Computed values

## Nb4GeB2P (No. 187)
r²SCAN results
n(Nb 4d) per atom summed over filled states: 4.2
centre of gravity of the occupied Nb 4d states with respect to the Fermi energy: -2.96 eV
n(Ge 4s) per atom summed over filled states: 1.4
centre of gravity of the occupied Ge 4s states with respect to the Fermi energy: -8.81 eV
n(Ge 4p) per atom summed over filled states: 2.7
centre of gravity of the occupied Ge 4p states with respect to the Fermi energy: -2.96 eV

## SrAlON (No. 29)
r²SCAN results
n(Al 3p) per atom summed over filled states: 0.8
aluminum 3p band centre (filled states only, valence band top at zero): -3.17 eV
n(O 2p) per atom summed over filled states: 5.3
oxygen 2p band centre (filled states only, valence band top at zero): -3.26 eV
n(N 2p) per atom summed over filled states: 4.7
nitrogen 2p band centre (filled states only, valence band top at zero): -2.03 eV

## V13Ga3 (Amm2)
r²SCAN results
n(V 3d) per atom summed over filled states: 3.9
centre of gravity of the occupied V 3d states with respect to the Fermi energy: -1.67 eV
n(Ga 4s) per atom summed over filled states: 1.2
centre of gravity of the occupied Ga 4s states with respect to the Fermi energy: -7.24 eV
n(Ga 4p) per atom summed over filled states: 2.8
centre of gravity of the occupied Ga 4p states with respect to the Fermi energy: -2.93 eV

## CaVF5 (No. 14)
r2SCAN+U results
n(V 3d) per atom summed over filled states: 2.9
vanadium 3d band centre (filled states only, valence band top at zero): -2.26 eV
n(F 2p) per atom summed over filled states: 5.7
fluorine 2p band centre (filled states only, valence band top at zero): -4.69 eV

## Ir2Si3 (No. 194)
r²SCAN results
n(Ir 5d) per atom summed over filled states: 8.1
centre of gravity of the occupied Ir 5d states with respect to the Fermi energy: -3.69 eV
n(Si 3p) per atom summed over filled states: 2.6
centre of gravity of the occupied Si 3p states with respect to the Fermi energy: -4.63 eV

## NbPt6Cu (No. 123)
r²SCAN results
n(Nb 4d) per atom summed over filled states: 4.0
centre of gravity of the occupied Nb 4d states with respect to the Fermi energy: -3.87 eV
n(Pt 5d) per atom summed over filled states: 8.9
centre of gravity of the occupied Pt 5d states with respect to the Fermi energy: -3.65 eV
n(Cu 3d) per atom summed over filled states: 9.8
centre of gravity of the occupied Cu 3d states with respect to the Fermi energy: -2.00 eV

## Pt2GeO6 (No. 12)
r2SCAN+rVV10 results
n(O 2p) per atom summed over filled states: 4.8
oxygen 2p band centre (filled states only, valence band top at zero): -4.02 eV

## Ni5Ir4Ga4 (I4/m)
r²SCAN results
n(Ga 4p) per atom summed over filled states: 2.4
centre of gravity of the occupied Ga 4p states with respect to the Fermi energy: -4.65 eV